{"compound": "Si5B11C5P11", "space_group": "Pmm2, #25", "method": "HSE06", "HSE06 bulk modulus [GPa]": 190, "HSE06 shear modulus G [GPa]": 183, "E (HSE06) [GPa]": 415}